Ge1 O8 Si2 Sn1 (space group Pm) by revPBE+D3(BJ) => hole effective mass mh* harmonically averaged over directions 1.464 m_e
Se1 Te7 W4 (space group P3m1), -1% axial strain in the [1-100] direction by revTPSS (remark: doubtful) => hole effective mass mh* harmonically averaged over directions 1.462 m_e
Mg2 S1 Se1 (space group R3m) by GGA-PBEsol (remark: doubtful) => hole effective mass mh* harmonically averaged over directions 0.564 m_e
C2 O6 Sn1 (space group C222) by GGA-PBE => hole effective mass mh* harmonically averaged over directions 2.505 m_e
Ge2 S1 Se1 (space group Pmn21) by rev-vdW-DF2 (remark: doubtful) => hole effective mass mh* harmonically averaged over directions 0.457 m_e
Mg4 O8 Si1 Ti1 (space group F-43m) by PBEsol+U => hole effective mass mh* harmonically averaged over directions 2.175 m_e
β-Cu2HgI4, biaxially strained by -1.2% in the (100) plane by GGA-PBEsol => hole effective mass mh* harmonically averaged over directions 0.363 m_e, E_strained − E_unstrained 0.742 meV/atom, mean in-plane stress σ∥ (positive = tensile) -0.280 GPa
Ga7P4As2Sb (space group Cm) by r²SCAN (remark: doubtful) => hole effective mass mh* harmonically averaged over directions 0.203 m_e
C5 Ge1 Si4 (space group Cm) by GGA-PBE => hole effective mass mh* harmonically averaged over directions 0.469 m_e
rutile SnO2 (space group P42/mnm), pressurized to 4.5 GPa by mBJ => hole effective mass mh* harmonically averaged over directions 1.808 m_e
Tl2SeBr6 (space group Fm-3m) by r²SCAN (remark: doubtful) => hole effective mass mh* harmonically averaged over directions 1.154 m_e
Sr6GaN5 (space group P63/mcm) by GGA-PBEsol (remark: doubtful: the gap is so narrow that the bands may be inverted) => hole effective mass mh* harmonically averaged over directions 1.980 m_e
Al1 In1 N4 Y2 (space group P3m1), biaxially strained by +1% in the (0001) plane by LDA => hole effective mass mh* harmonically averaged over directions 1.931 m_e
Hf3 O8 Ti1 (space group P4/mmm), pressurized to 20 GPa by optB86b-vdW+U (remark: doubtful) => hole effective mass mh* harmonically averaged over directions 0.688 m_e
Li16 N8 O1 Ta2 (space group R-3) by GGA-PBE => hole effective mass mh* harmonically averaged over directions 2.857 m_e
Mg1 P2 S6 Sn1, free-standing 2D crystal, +0.8% in-plane biaxial strain by r²SCAN => hole effective mass mh* harmonically averaged over directions 0.840 m_e, E_strained − E_unstrained 0.920 meV/atom, mean normal membrane stress (tension positive) 0.586 N/m
Be3 Mg1 S2 Se2 (space group R3m) by GGA-PBE => hole effective mass mh* harmonically averaged over directions 0.569 m_e
thortveitite-type In2Ge2O7 (space group C2/m) by PBE+D3 => hole effective mass mh* harmonically averaged over directions 1.328 m_e
Bi2 Sb1 Sc1 Te6 (space group R3m), biaxially strained by +2.4% in the (0001) plane by PBE+D3(BJ) => hole effective mass mh* harmonically averaged over directions 0.125 m_e, E_strained − E_unstrained 7.554 meV/atom, mean in-plane stress σ∥ (positive = tensile) 1.545 GPa
Cl3 Ga4 N3, free-standing 2D crystal by GLLB-SC => hole effective mass mh* harmonically averaged over directions 2.414 m_e
Al2 As1 Ga1 Sb2 (space group Pm), shear strain of +0.75% between the [010] and [100] directions by PW91 => hole effective mass mh* harmonically averaged over directions 0.260 m_e, E_strained − E_unstrained 0.196 meV/atom, shear stress σs 0.297 GPa
C1 Ge7 Si8 (space group C2) by AM05 => hole effective mass mh* harmonically averaged over directions 0.209 m_e
Cu2 Ga1 In1 O4 (space group P2/m) by GGA-PBEsol (remark: doubtful) => hole effective mass mh* harmonically averaged over directions 1.105 m_e
O6 Pb2 Sb1 Ta1 (space group Amm2) by LDA => hole effective mass mh* harmonically averaged over directions 0.478 m_e
Au1 Cl1 I1 Li1 (space group Pmm2) by PBE+D3(BJ) (remark: doubtful) => hole effective mass mh* harmonically averaged over directions 0.496 m_e
Na1 P1 S3 (space group C2/m) by mBJ (remark: doubtful) => hole effective mass mh* harmonically averaged over directions 1.803 m_e
WS3 (space group P4/ncc) by GGA-PBEsol (remark: doubtful) => hole effective mass mh* harmonically averaged over directions 1.424 m_e
O6 Pb2 Sn1 Ti1 (space group P4/mmm) by r2SCAN+rVV10 => hole effective mass mh* harmonically averaged over directions 0.509 m_e
Ba1 S2 (space group C2/c), shear strain of +2.25% between the [100] and [010] directions by r²SCAN (remark: doubtful) => hole effective mass mh* harmonically averaged over directions 1.532 m_e
Mo2 S1 Se2 Te1 (space group P3m1) by WC => hole effective mass mh* harmonically averaged over directions 0.920 m_e
Cd5 S5 Se1 Zn1 (space group P2), -3% axial strain in the [001] direction by r²SCAN => hole effective mass mh* harmonically averaged over directions 0.368 m_e, E_strained − E_unstrained 2.569 meV/atom, tension-positive uniaxial stress -0.944 GPa
Hf2 Se6 Zr1, free-standing 2D crystal, +3% in-plane biaxial strain by GLLB-SC => hole effective mass mh* harmonically averaged over directions 0.229 m_e